{"compound": "an N dangling bond (backed by two Si and one Ga) with O in place of the N near the interface of Si3N4 on the polar faces of GaN", "system": "1.1 Å into the amorphous Si3N4 from interface 1, the Ga face, (0001), of GaN against Si3N4", "method": "HSE", "remark": "one site in one model; not checked against measurements", "passivation ΔE referenced to molecular O2 and N2, midgap Fermi level of GaN, negative if exothermic [eV]": -3.98}